DFT results

HSE06 gives a zinc atom occupying a tin lattice site in ordered Sr0.5Ca0.5Ni2Sn [P-6m2, hexagonal] (doped with 25% zinc) a density of states within about 0.4 eV of the Fermi level of 0.443 states/eV per atom.
HSE03 predicts that the (11-20) surface of BeHgZn2S4 [R3m] (9.4 Å film) has a calculated band gap of 2.5 eV.
r²SCAN+SOC predicts that HfAg [P4/nmm, tetragonal] has a volume of 19 Å³ per atom.
r2SCAN gives ScHfCo2 [P4/mmm] a density of states within about 0.4 eV of the Fermi level of 0.371 states/eV per atom, a spin polarisation near the Fermi level of 55.28 % and a largest spin moment on one atom of 1.195 μB.
r²SCAN+D3(BJ) predicts that Ga6Te3SeS2 [Cm] has a lattice constant a of 17.68 Å, a lattice constant b of 3.878 Å and a lattice constant c of 10.11 Å.
HSE06 predicts that CuAg6Pd5Sn4 [Fmm2, orthorhombic] has a density of states within about 0.4 eV of the Fermi level of 0.290 states/eV per atom.
vdW-DF3-opt1 predicts that a neutral oxygen monovacancy (next to 4 Sc) in Sc2Ir2O7 [Fd-3m, cubic] (supercell size: 44 atoms) has a density of states within about 0.4 eV of the Fermi level of 0.554 states/eV per atom.
PBEsol gives the neutral aluminum self-interstitial in SrAl2As2 [R-3m, rhombohedral] (35-atom supercell, referenced to the pure elements) a formation energy of 1.9 eV.
HSE06 gives neutral tin on the palladium site (next to 1 In, 4 Mn and 3 Sn) in Mn2Pd4InSn [R-3m, rhombohedral] (supercell size: 32 atoms) a density of states within about 0.4 eV of the Fermi level of 0.291 states/eV per atom, a spin polarisation near the Fermi level of -11.47 %, a net spin moment of the cell of 36 μB and a largest spin moment on one atom of 4.434 μB.
HSE06 gives Ta2Co5NiAl4 [I4/mmm, tetragonal] a density of states within about 0.4 eV of the Fermi level of 0.280 states/eV per atom and an energy of mixing from TaCo3Al2 and TaNi3Al2 in the P4/mmm structure of 0.615 meV/atom.
r2SCAN predicts that the (110) surface of AgCu2 [I4/mmm] (7.7 Å film) has a work function of 4.4 eV.
PBEsol gives Nb3V4Sn2(11-20) surface [P-3m1, trigonal] (9.0-Å-thick slab) a density of states within about 0.2 eV of the Fermi level of 1.193 states/eV per atom.
PBEsol predicts that Ag substituting for In in PdAu5In2 [Pbam] (1 in 8) has a density of states within about 0.4 eV of the Fermi level of 0.354 states/eV per atom.
PBEsol+DMFT predicts that Rh7Co2 [P-31m, trigonal] (remark: not the ground state) has a largest lasting moment of a d shell in the paramagnet of 0.920 μB, a largest instantaneous moment of a d shell of 1.733 μB and a mass enhancement of the quasiparticles of 1.660.
HSE06 gives barium nickel trioxide [P63mc, hexagonal] a calculated widest gap near the Fermi level of 3.340 eV and a calculated gap between filled and empty levels of 3.340 eV.
WC predicts that ordered Mg0.2Cd0.2Zn0.6Te(1 0 0) surface [Imm2, orthorhombic] (8.8-Å-thick slab) has an ionization energy of 5.3 eV.